DFT results

YZr5O12 [P1] was studied in r2SCAN shifted to the HSE06 gap, where its static index of refraction (electronic only) equals 2.20, its optical dielectric constant equals 4.83, its n(589 nm) equals 2.40, its Δn (long-wavelength limit) equals 0.180, its birefringence at 589 nm equals 0.472 and its threshold energy for direct absorption of 1 per micrometer equals 2.25 eV.
Within r2SCAN+U+rVV10 shifted to the HSE06 gap, BaPb2MnBr8 [P2/m] is found to have a static index of refraction (electronic only) of 2.03, an optical dielectric constant of 4.12, a n(589 nm) of 2.11, a Δn (long-wavelength limit) of 0.041, a birefringence at 589 nm of 0.043 and a reciprocal dispersive power of 17.
Within r2SCAN+U+rVV10 shifted to the HSE06 gap, K2PbVCl8 [P2/m] is found to have a static index of refraction (electronic only) of 1.95, an optical dielectric constant of 3.79, a n(589 nm) of 2.14, a Δn (long-wavelength limit) of 0.172, a birefringence at 589 nm of 0.313 and a threshold energy for direct absorption of 1 per micrometer of 1.39 eV.
C14H16CdN10O8 [P-1] was studied in r2SCAN+rVV10 shifted to the HSE06 gap, where its static index of refraction (electronic only) equals 1.78, its optical dielectric constant equals 3.18, its n(589 nm) equals 1.84, its Δn (long-wavelength limit) equals 0.526, its birefringence at 589 nm equals 0.613 and its reciprocal dispersive power equals 18.
Within r2SCAN shifted to the HSE06 gap+SOC, NaPaF6 [Fm-3m] is found to have a static index of refraction (electronic only) of 1.37, an optical dielectric constant of 1.88, a n(589 nm) of 1.38, a reciprocal dispersive power of 69, a threshold energy for direct absorption of 1 per micrometer of 7.23 eV and a computed optical absorption onset relative to Eg of 0.60 eV.
Within r2SCAN+rVV10 shifted to the HSE06 gap, C13H10BrNO [P2_1] is found to have a static index of refraction (electronic only) of 1.95, an optical dielectric constant of 3.79, a n(589 nm) of 2.07, a Δn (long-wavelength limit) of 0.615, a birefringence at 589 nm of 0.799 and a reciprocal dispersive power of 8.2.
C9H9ClN2O2 [P-1] was studied in r2SCAN+rVV10 shifted to the HSE06 gap, where its static index of refraction (electronic only) equals 1.89, its optical dielectric constant equals 3.56, its n(589 nm) equals 2.00, its Δn (long-wavelength limit) equals 0.627, its birefringence at 589 nm equals 0.804 and its reciprocal dispersive power equals 9.1.
Within r2SCAN+U shifted to the HSE06 gap, TlSrMoF6 [P-31c] is found to have a static index of refraction (electronic only) of 1.59, an optical dielectric constant of 2.54, a n(589 nm) of 1.62, a Δn (long-wavelength limit) of 0.023, a birefringence at 589 nm of 0.023 and a reciprocal dispersive power of 35.
Y3InO6 [R-3] was studied in r2SCAN shifted to the HSE06 gap, where its static index of refraction (electronic only) equals 1.90, its optical dielectric constant equals 3.60, its n(589 nm) equals 1.93, its Δn (long-wavelength limit) equals 0.006, its birefringence at 589 nm equals 0.006 and its reciprocal dispersive power equals 43.
K3LaY2Se6 [C2/m] was studied in r2SCAN+rVV10 shifted to the HSE06 gap, where its static index of refraction (electronic only) equals 2.25, its optical dielectric constant equals 5.08, its n(589 nm) equals 2.39, its Δn (long-wavelength limit) equals 0.119, its birefringence at 589 nm equals 0.161 and its reciprocal dispersive power equals 11.
Within r2SCAN shifted to the HSE06 gap, InGeTaS5 [P-1] is found to have a static index of refraction (electronic only) of 2.98, an optical dielectric constant of 8.88, a n(589 nm) of 3.46, a Δn (long-wavelength limit) of 0.643, a birefringence at 589 nm of 1.259 and a threshold energy for direct absorption of 1 per micrometer of 1.31 eV.
Within r2SCAN+U shifted to the HSE06 gap, BaSrCrAmO6 [C2/c] is found to have a static index of refraction (electronic only) of 2.45, an optical dielectric constant of 6.02, a n(589 nm) of 3.44, a Δn (long-wavelength limit) of 0.268, a birefringence at 589 nm of 1.486 and a threshold energy for direct absorption of 1 per micrometer of 1.94 eV.
K2HgF5 [C2/c] was studied in r2SCAN shifted to the HSE06 gap, where its static index of refraction (electronic only) equals 1.61, its optical dielectric constant equals 2.59, its n(589 nm) equals 1.73, its Δn (long-wavelength limit) equals 0.201, its birefringence at 589 nm equals 0.563 and its threshold energy for direct absorption of 1 per micrometer equals 1.63 eV.
SrCaRu2O8 [P-3m1] was studied in r2SCAN shifted to the HSE06 gap, where its static index of refraction (electronic only) equals 1.97, its optical dielectric constant equals 3.88, its n(589 nm) equals 2.09, its Δn (long-wavelength limit) equals 0.043, its birefringence at 589 nm equals 0.101 and its threshold energy for direct absorption of 1 per micrometer equals 2.62 eV.
Within r2SCAN shifted to the HSE06 gap, Na2PdTeO6 [P-31c] is found to have a static index of refraction (electronic only) of 2.09, an optical dielectric constant of 4.36, a n(589 nm) of 2.18, a Δn (long-wavelength limit) of 0.220, a birefringence at 589 nm of 0.268 and a reciprocal dispersive power of 14.
AgSc5S8 [F-43m] was studied in r2SCAN shifted to the HSE06 gap, where its static index of refraction (electronic only) equals 2.52, its optical dielectric constant equals 6.34, its n(589 nm) equals 2.73, its threshold energy for direct absorption of 1 per micrometer equals 2.66 eV, its computed optical absorption onset relative to Eg equals 0.25 eV and its threshold energy for direct absorption of 10 per micrometer equals 3.41 eV.
Within r2SCAN shifted to the HSE06 gap, AgMg2GaS4 [I-42m] is found to have a static index of refraction (electronic only) of 2.17, an optical dielectric constant of 4.71, a n(589 nm) of 2.26, a Δn (long-wavelength limit) of 0.037, a birefringence at 589 nm of 0.046 and a reciprocal dispersive power of 18.
BiNbO4 [C2] was studied in r2SCAN shifted to the HSE06 gap, where its static index of refraction (electronic only) equals 2.21, its optical dielectric constant equals 4.87, its n(589 nm) equals 2.28, its Δn (long-wavelength limit) equals 0.273, its birefringence at 589 nm equals 0.314 and its reciprocal dispersive power equals 22.
K2NpPu2S6 [C2/m] was studied in r2SCAN+rVV10 shifted to the HSE06 gap, where its static index of refraction (electronic only) equals 2.33, its optical dielectric constant equals 5.42, its n(589 nm) equals 2.90, its Δn (long-wavelength limit) equals 0.465, its birefringence at 589 nm equals 1.216 and its threshold energy for direct absorption of 1 per micrometer equals 1.99 eV.
Within r2SCAN+rVV10 shifted to the HSE06 gap, HgAlCl4 [P-1] is found to have a static index of refraction (electronic only) of 1.87, an optical dielectric constant of 3.48, a n(589 nm) of 1.92, a Δn (long-wavelength limit) of 0.214, a birefringence at 589 nm of 0.275 and a reciprocal dispersive power of 19.
Within r2SCAN+rVV10 shifted to the HSE06 gap, C8H7ClO2 [P21/c] is found to have a static index of refraction (electronic only) of 1.73, an optical dielectric constant of 2.98, a n(589 nm) of 1.76, a Δn (long-wavelength limit) of 0.253, a birefringence at 589 nm of 0.281 and a reciprocal dispersive power of 29.
KCa2PuBr8 [P2/m] was studied in r2SCAN+rVV10 shifted to the HSE06 gap, where its static index of refraction (electronic only) equals 1.71, its optical dielectric constant equals 2.91, its n(589 nm) equals 1.73, its Δn (long-wavelength limit) equals 0.026, its birefringence at 589 nm equals 0.028 and its reciprocal dispersive power equals 43.
Ca4BiTe2I [I4/mmm] was studied in r2SCAN shifted to the HSE06 gap+SOC, where its static index of refraction (electronic only) equals 2.61, its optical dielectric constant equals 6.84, its n(589 nm) equals 2.94, its Δn (long-wavelength limit) equals 0.019, its birefringence at 589 nm equals 0.045 and its threshold energy for direct absorption of 1 per micrometer equals 1.50 eV.
Within r2SCAN+rVV10 shifted to the HSE06 gap, InBr2F [C2/m] is found to have a static index of refraction (electronic only) of 1.81, an optical dielectric constant of 3.28, a n(589 nm) of 1.86, a Δn (long-wavelength limit) of 0.125, a birefringence at 589 nm of 0.139 and a reciprocal dispersive power of 25.